First-principles data

formula	symmetry	case	functional	remark	result
C4O6	P21/c	-	HSE06+D3(BJ)	-	calculated minimum direct band gap 4.909 eV
NaYbSe2	P63/mmc	-	HSE06	4f levels left out	calculated minimum direct band gap 3.460 eV
BaAgAlF6	P312	at 1.5 GPa	GGA-PBEsol	-	calculated minimum direct band gap 2.983 eV
CaCdC2O6	R-3	in the CaMgC2O6 lattice	HSE06	-	calculated minimum direct band gap 7.063 eV; harmonic average of the effective mass of holes over crystal directions 1.703 m₀
KBe4As3	P4/mmm	-	r²SCAN	-	calculated minimum direct band gap 1.253 eV
Ta4Os2NiPdSn4	I-4	-1.5% (001) biaxial strain	HSE06	-	calculated minimum direct band gap 1.292 eV; E_strain 8.022 meV atom⁻¹; avg. in-plane stress (+ = tension) -4.493 GPa
C2H6Zn	P21/c	at 8 GPa	evGW@r²SCAN	-	calculated minimum direct band gap 7.005 eV
Li2HSbS4	P1	-	B3LYP	-	calculated minimum direct band gap 3.454 eV